Task: estimate the DFT (r2SCAN) result for MgAu3 (I4/mmm).
Answer: net magnetic moment μ 0.00 μB/atom

Task: estimate the DFT (r2SCAN) result for TlZr<sub>2</sub> (No. 140).
Answer: net magnetic moment μ 0.00 μB/atom

Q: What does DFT (PBEsol) give for Al<sub>4</sub>Fe<sub>5</sub>Mn (No. 83)?
A: The net magnetic moment μ is 0.01 μB/atom.

Task: estimate the r2SCAN+D4 result for WAsOF7 (P-1).
Answer: net magnetic moment μ 0.00 μB/atom

Q: What does DFT (r2SCAN) give for BiNaTe<sub>2</sub> (No. 166)?
A: The net magnetic moment μ is 0.00 μB/atom.

Q: What does r2SCAN+rVV10 give for SnO<sub>3</sub>H<sub>2</sub> (No. 1)?
A: The net magnetic moment μ is 0.00 μB/atom.

Q: What does DFT (r2SCAN) give for L21 InMnPd<sub>2</sub>?
A: The net magnetic moment μ is 1.11 μB/atom.

Task: estimate the DFT (r2SCAN) result for GaTcTi<sub>2</sub> (No. 216).
Answer: net magnetic moment μ 0.00 μB/atom

Q: What does r2SCAN+U+rVV10 give for MoCl<sub>3</sub> (No. 221)?
A: The net magnetic moment μ is 0.00 μB/atom.

Task: estimate the r2SCAN+rVV10 result for chalcopyrite BeSiN2 (I-42d).
Answer: net magnetic moment μ 0.00 μB/atom

Task: estimate the r2SCAN+U result for CrMnKBr<sub>6</sub> (No. 7).
Answer: net magnetic moment μ 0.89 μB/atom

Task: estimate the r2SCAN+rVV10 result for ThGeOS2 (P4/nmm).
Answer: net magnetic moment μ 0.00 μB/atom

Task: estimate the r2SCAN+U+rVV10 result for TcMnO<sub>3</sub> (No. 2).
Answer: net magnetic moment μ 0.00 μB/atom

Q: What does r2SCAN+U give for MnNbF6 (Fm-3m)?
A: The net magnetic moment μ is 0.00 μB/atom.

Q: What does DFT (r2SCAN) give for Cu2Cr3SbS8 (R-3m)?
A: The net magnetic moment μ is 0.00 μB/atom.

Task: estimate the DFT (r2SCAN) result for Ac<sub>3</sub>NS<sub>3</sub> (No. 12).
Answer: net magnetic moment μ 0.00 μB/atom

Task: estimate the r2SCAN+U result for WMn<sub>2</sub>NiO<sub>6</sub> (No. 146).
Answer: net magnetic moment μ 0.00 μB/atom

Q: What does DFT (PBE) give for Al<sub>2</sub>PtIrLa (No. 107)?
A: The net magnetic moment μ is 0.00 μB/atom.

Q: What does DFT (r2SCAN) give for RhV<sub>7</sub> (No. 229)?
A: The net magnetic moment μ is 0.00 μB/atom.

Task: estimate the DFT (r2SCAN) result for KAlS<sub>2</sub>O<sub>8</sub> (No. 164).
Answer: net magnetic moment μ 0.00 μB/atom

Task: estimate the r2SCAN+U result for NbFeCa<sub>2</sub>O<sub>6</sub> (No. 146).
Answer: net magnetic moment μ 0.00 μB/atom

Task: estimate the DFT (PBE) result for Ga<sub>3</sub>TiSc<sub>5</sub> (No. 182).
Answer: net magnetic moment μ 0.24 μB/atom

Task: estimate the r2SCAN+rVV10 result for BiInSe3 (R3m).
Answer: net magnetic moment μ 0.00 μB/atom

Task: estimate the PBE+U result for MoMnO<sub>4</sub> (No. 88).
Answer: net magnetic moment μ 0.00 μB/atom